Calculated properties

According to r2SCAN with a full core hole, an O atom (neighbours Ga at 1.85 Å (which has 5 O), Ga at 1.98 Å (5 O), In at 2.23 Å (6 O)) in amorphous In-Ga-O with In:Ga = 1:2 (quenched sample no. 7, free of defects, convolved with a 1 eV broadening function, energies calibrated on the observed peak of ZnO) (remark: such values missed their lab check; a learned potential made the glass) has an onset of the O K-edge absorption (where the cross-section reaches 0.25 Mb) of 531.74 eV, a centroid of the O K-edge absorption (over 528 to 548 eV) of 538.80 eV, a peak energy of the O K-edge absorption (1st of 5 peaks) of 533.5 eV, a peak energy of the O K-edge absorption (2nd of 5 peaks) of 535.1 eV, a peak energy of the O K-edge absorption (3rd of 5 peaks) of 539.0 eV and a peak energy of the O K-edge absorption (4th of 5 peaks) of 542.7 eV.
At the LAK with a full core hole on r2SCAN geometries level, an O atom (neighbours Zn at 1.92 Å (which has 4 O), Zn at 1.95 Å (4 O), In at 2.23 Å (6 O), Zn at 2.37 Å (5 O)) in amorphous indium gallium zinc oxide with an atomic ratio of In:Ga:Zn = 2:1:3 (quenched sample no. 7, free of defects, convolved with a 1 eV broadening function, energies calibrated on the observed peak of ZnO) (remark: such values missed their lab check; a learned potential made the glass) shows an onset of the O K-edge absorption (where the cross-section reaches 0.25 Mb) of 531.52 eV, a centroid of the O K-edge absorption (over 528 to 548 eV) of 537.94 eV, a peak energy of the O K-edge absorption (1st of 2 peaks) of 533.7 eV and a peak energy of the O K-edge absorption (2nd of 2 peaks) of 537.4 eV.
At the r2SCAN with half a core hole level, an O atom (neighbours Ga at 1.84 Å (which has 4 O), Zn at 1.95 Å (4 O), Ga at 1.96 Å (5 O)) in amorphous Ga-Zn-O with Ga:Zn = 2:1 (quenched sample no. 8, free of defects, convolved with a 1 eV broadening function, energies calibrated on the observed peak of ZnO) (remark: such values missed their lab check; a learned potential made the glass) shows an onset of the O K-edge absorption (where the cross-section reaches 0.25 Mb) of 532.29 eV, a centroid of the O K-edge absorption (over 528 to 548 eV) of 539.11 eV, a peak energy of the O K-edge absorption (1st of 2 peaks) of 534.5 eV and a peak energy of the O K-edge absorption (2nd of 2 peaks) of 538.0 eV.
According to LAK with a full core hole on r2SCAN geometries, an O atom (of a hydroxyl; neighbours Zn at 2.01 Å (which has 4 O), In at 2.28 Å (6 O), In at 2.30 Å (5 O); H at 0.987 Å; 0.99 Å from the defect) at interstitial H (charge +1; as a hydroxyl; nearest metals Zn at 2.4 Å, In at 2.6 Å, In at 2.7 Å, Zn at 2.9 Å and Zn at 3.0 Å) in InGaZnO4 quenched into the amorphous state at 3 K ps⁻¹ (broadening of 1 eV, energy axis shifted so the ZnO peak matches experiment) (remark: such values missed their lab check; a learned potential made the glass) has an onset of the O K-edge absorption (where the cross-section reaches 0.25 Mb) of 533.52 eV, a centroid of the O K-edge absorption (over 528 to 548 eV) of 539.15 eV, a peak energy of the O K-edge absorption (1st of 3 peaks) of 535.2 eV, a peak energy of the O K-edge absorption (2nd of 3 peaks) of 538.3 eV and a peak energy of the O K-edge absorption (3rd of 3 peaks) of 545.5 eV.
At the r2SCAN with a full core hole level, an O atom (neighbours Ga at 1.83 Å (which has 4 O), Ga at 1.94 Å (5 O), Ga at 2.09 Å (5 O); 1.63 Å from the defect) at an O vacancy (charge +2; the missing O was bonded to 3 Ga; nearest metals Ga at 1.9 Å, Ga at 1.9 Å, Ga at 2.0 Å, Ga at 3.1 Å and Ga at 3.2 Å) in amorphous Ga2O3 (broadening of 1 eV, energy axis shifted so the ZnO peak matches experiment) (remark: such values missed their lab check; a learned potential made the glass) shows an onset of the O K-edge absorption (where the cross-section reaches 0.25 Mb) of 532.97 eV, a centroid of the O K-edge absorption (over 528 to 548 eV) of 538.62 eV, a peak energy of the O K-edge absorption (1st of 2 peaks) of 534.6 eV and a peak energy of the O K-edge absorption (2nd of 2 peaks) of 537.2 eV.
According to r2SCAN with a full core hole, an O atom (neighbours Ga at 1.83 Å (which has 4 O), Zn at 1.92 Å (4 O), Zn at 2.03 Å (4 O), Zn at 2.14 Å (3 O); 2.46 Å from the defect) at an O vacancy (charge 0; the missing O was bonded to 1 Ga and 2 Zn; nearest metals Zn at 1.6 Å, Zn at 1.6 Å, Ga at 2.4 Å, Zn at 2.7 Å and Zn at 2.8 Å) in amorphous Ga-Zn oxide (Ga:Zn = 1:5) (1 eV broadening, energy scale calibrated to ZnO's measured peak) (remark: such values missed their lab check; a learned potential made the glass) has an onset of the O K-edge absorption (where the cross-section reaches 0.25 Mb) of 532.36 eV, a centroid of the O K-edge absorption (over 528 to 548 eV) of 538.70 eV, a peak energy of the O K-edge absorption (1st of 2 peaks) of 536.6 eV and a peak energy of the O K-edge absorption (2nd of 2 peaks) of 543.3 eV.
According to r2SCAN with half a core hole, an O atom (of a hydroxyl; neighbours Zn at 2.04 Å (which has 4 O), Zn at 2.05 Å (4 O), Zn at 2.12 Å (4 O); H at 0.979 Å; 0.98 Å from the defect) at interstitial H (charge +1; as a hydroxyl; nearest metals Zn at 2.3 Å, Zn at 2.4 Å, Ga at 2.5 Å, Zn at 2.5 Å and Zn at 2.5 Å) in amorphous Ga-Zn-O with Ga:Zn = 1:2 (broadening of 1 eV, energy axis shifted so the ZnO peak matches experiment) (remark: such values missed their lab check; a learned potential made the glass) has an onset of the O K-edge absorption (where the cross-section reaches 0.25 Mb) of 533.72 eV, a centroid of the O K-edge absorption (over 528 to 548 eV) of 540.06 eV and a peak energy of the O K-edge absorption (the only peak) of 539.4 eV.
At the r2SCAN with a full core hole level, an O atom (neighbours Ga at 1.82 Å (which has 4 O), In at 2.09 Å (6 O), In at 2.14 Å (6 O)) in amorphous In-Ga-Zn oxide (In:Ga:Zn = 3:2:1) (defect-free, quenched sample 4, 1 eV broadening, energy scale calibrated to ZnO's measured peak) (remark: such values missed their lab check; a learned potential made the glass) shows an onset of the O K-edge absorption (where the cross-section reaches 0.25 Mb) of 531.79 eV, a centroid of the O K-edge absorption (over 528 to 548 eV) of 538.39 eV, a peak energy of the O K-edge absorption (1st of 2 peaks) of 533.5 eV and a peak energy of the O K-edge absorption (2nd of 2 peaks) of 538.9 eV.
According to r2SCAN with half a core hole, an O atom (of a hydroxyl; neighbours Ga at 2.03 Å (which has 5 O), Ga at 2.05 Å (6 O), Ga at 2.28 Å (6 O); H at 0.978 Å; 0.98 Å from the defect) at interstitial H (charge +1; as a hydroxyl; nearest metals Ga at 2.4 Å, Ga at 2.5 Å, In at 2.7 Å, Ga at 2.9 Å and Ga at 3.0 Å) in amorphous indium gallium zinc oxide with an atomic ratio of In:Ga:Zn = 2:3:1 (broadening of 1 eV, energy axis shifted so the ZnO peak matches experiment) (remark: such values missed their lab check; a learned potential made the glass) has an onset of the O K-edge absorption (where the cross-section reaches 0.25 Mb) of 535.07 eV, a centroid of the O K-edge absorption (over 528 to 548 eV) of 540.37 eV, a peak energy of the O K-edge absorption (1st of 2 peaks) of 536.9 eV and a peak energy of the O K-edge absorption (2nd of 2 peaks) of 540.9 eV.
According to LAK with a full core hole on r2SCAN geometries, an O atom (neighbours Ga at 1.85 Å (which has 4 O), Zn at 2.00 Å (3 O), In at 2.05 Å (5 O), Zn at 2.42 Å (6 O); 2.78 Å from the defect) at an O vacancy (charge 0; the missing O was bonded to 1 In and 2 Zn; nearest metals Zn at 1.7 Å, Zn at 1.8 Å, In at 1.8 Å, In at 3.2 Å and Ga at 3.5 Å) in amorphous indium gallium zinc oxide with an atomic ratio of In:Ga:Zn = 3:1:2 (broadening of 1 eV, energy axis shifted so the ZnO peak matches experiment) (remark: such values missed their lab check; a learned potential made the glass) has an onset of the O K-edge absorption (where the cross-section reaches 0.25 Mb) of 531.99 eV, a centroid of the O K-edge absorption (over 528 to 548 eV) of 538.54 eV, a peak energy of the O K-edge absorption (1st of 5 peaks) of 533.7 eV, a peak energy of the O K-edge absorption (2nd of 5 peaks) of 535.2 eV, a peak energy of the O K-edge absorption (3rd of 5 peaks) of 538.3 eV and a peak energy of the O K-edge absorption (4th of 5 peaks) of 541.1 eV.
According to LAK with a full core hole on r2SCAN geometries, an O atom (neighbours Ga at 1.80 Å (which has 4 O), Ga at 1.83 Å (4 O), Ga at 2.00 Å (5 O)) in amorphous In-Ga-O with In:Ga = 1:5 (quenched sample no. 7, free of defects, convolved with a 1 eV broadening function, energies calibrated on the observed peak of ZnO) (remark: such values missed their lab check; a learned potential made the glass) has an onset of the O K-edge absorption (where the cross-section reaches 0.25 Mb) of 532.89 eV, a centroid of the O K-edge absorption (over 528 to 548 eV) of 539.03 eV, a peak energy of the O K-edge absorption (1st of 4 peaks) of 534.7 eV, a peak energy of the O K-edge absorption (2nd of 4 peaks) of 536.1 eV, a peak energy of the O K-edge absorption (3rd of 4 peaks) of 539.3 eV and a peak energy of the O K-edge absorption (4th of 4 peaks) of 544.1 eV.
At the LAK with a full core hole on r2SCAN geometries level, an O atom (neighbours Zn at 2.01 Å (which has 4 O), Zn at 2.02 Å (4 O), In at 2.07 Å (4 O), Zn at 2.13 Å (5 O); 2.55 Å from the defect) at an O vacancy (charge 0; the missing O was bonded to 3 In and 2 Zn; nearest metals In at 1.5 Å, Zn at 2.2 Å, Zn at 2.3 Å, In at 2.6 Å and In at 2.6 Å) in amorphous In-Zn-O with In:Zn = 1:5 (broadening of 1 eV, energy axis shifted so the ZnO peak matches experiment) (remark: such values missed their lab check; a learned potential made the glass) shows an onset of the O K-edge absorption (where the cross-section reaches 0.25 Mb) of 531.17 eV, a centroid of the O K-edge absorption (over 528 to 548 eV) of 538.09 eV, a peak energy of the O K-edge absorption (1st of 3 peaks) of 535.0 eV, a peak energy of the O K-edge absorption (2nd of 3 peaks) of 536.8 eV and a peak energy of the O K-edge absorption (3rd of 3 peaks) of 539.6 eV.